DFT results

Compound  Space group  Theory  Magnetic moment per atom [μB per atom]
Mn4C2PSe  P-6m2  GGA-PBEsol  0.8